Simulation summary

* trigonal YScGaN3 in P3m1, #156: PET-OMat-S (machine-learned potential) single-crystal elastic constant C44 60.99 GPa